α-cristobalite SiO2(101) with 4.9 single silanols per nm², reaction In-O-H* + Hf(NMe2)4 → In-O-Hf(NMe2)3* + HNMe2 (next cycle's ligand exchange; following O-H* + InMe3 → O-InMe2* + CH4 and then O-InMe2* + H2O → O-InMe(OH)* + CH4 and then O-InMe(OH)* + H2O → O-In(OH)2* + CH4; the grafted In is bonded to one O and one OH of the surface), 1.63 nm² cell | RPBE//r²SCAN+rVV10 (remark: r2SCAN+rVV10 missed its lab check on barriers; a barrierless path may exist; a lower path may exist) | activation barrier (from the adsorbed state) 0.23 eV | transition-state energy (relative to the separated reactants) -0.06 eV | reverse barrier (from the adsorbed products) 1.12 eV | overall barrier (largest rise from any state to a later one, desorption included) 0.35 eV
Si(111):H, reaction SiH4(g) + H* → SiH3* + H2(g) (exchange with a surface group; the molecule's Si atom gives one of its own H atoms to the leaving group, and takes the surface's) at a surface Si atom, surface cell area 1.15 nm² | HSE06-D3(BJ)//r²SCAN+rVV10 (remark: not checked against measurements) | activation barrier (from the adsorbed state) 2.41 eV | transition-state energy (relative to the separated reactants) 2.20 eV | reverse barrier (from the adsorbed products) 2.55 eV | overall barrier (largest rise from any state to a later one, desorption included) 2.41 eV
otherwise H-covered Si(001)-2×1, with its top two layers of Ge, reaction Cl* + H* → HCl(g) (recombinative desorption; both atoms leave one Ge atom) with both atoms from the first of two neighbouring top atoms that aren't dimerised (GeH-Cl and GeH-H), 2.36 nm² cell | ωB97M-V//r²SCAN+rVV10 (remark: r2SCAN+rVV10 missed its lab check on barriers) | activation barrier 2.15 eV | reverse barrier (from the adsorbed products) 0.79 eV
otherwise clean Ge(001)-2×1, reaction SiH2Cl* → SiHCl* + H* (decomposition of an adsorbed fragment; the group's H moves to a surface Ge atom that is bonded to its site, and its Si atom bonds to a surface Ge atom that is bonded to its site) at neighbouring atoms of two dimers in one row (Ge-SiH2Cl and Ge-Cl), 2.56 nm² cell | RPBE//r²SCAN+rVV10 (remark: r2SCAN+rVV10 missed its lab check on barriers; a state with two lone dangling bonds may have a lower, spin-polarized form) | activation barrier (from the start of the path) 0.78 eV | reverse barrier 0.22 eV
clean (001) surface of C54-TiSi2, reaction SiMe2(NMe2)2 → SiMe2(NMe2)* + NMe2* (with further changes of bonds; SiMe2(NMe2)2 = bis(dimethylamino)dimethylsilane), 1.57 nm² surface unit cell | rev-vdW-DF2//r²SCAN+rVV10 (remark: r2SCAN+rVV10 missed its lab check on barriers; a lower path may exist; other bonds change too; the slab has a lower form) | activation barrier (from the adsorbed state) 0.35 eV | transition-state energy (relative to the separated reactants) -0.86 eV
a-Si3N4 (4.3 F nm⁻², 4.3 NH nm⁻²), etch step (*N)3SiF + HCl(g) → (*N)2SiClF + *NH (HCl breaking the Si-N back bond), Si center, neighbors before reaction F (1.58 Å), N (1.73 Å), N (1.77 Å) and N (1.80 Å), scission of the 1.77 Å bond, 1.16 nm² cell | rev-vdW-DF2//r²SCAN+rVV10 (remark: r2SCAN+rVV10 missed its lab check on barriers; a higher saddle may lie on the way; its edge-sharing tetrahedra may be unusually reactive; one patch of a glass that a learned potential made; one site of one small amorphous model; the saddle covers only a later part of the step; the surface is metastable, as it has a lower form) | activation barrier (from the adsorbed state) 0.97 eV | transition-state energy (relative to the separated reactants) 0.58 eV
bare a-InGaZnO4, etch step (*Cl)(*O)2ZnCl → the surface without it + ZnCl2(g) (ZnCl2 leaving; once the site has reacted with 2 HCl), surface unit cell of 1.16 nm² | HSE06-D3(BJ)//r²SCAN+rVV10 (remark: not checked against measurements; one patch of a glass that a learned potential made; the products lie above the transition state; the saddle covers only part of the step) | activation barrier 0.05 eV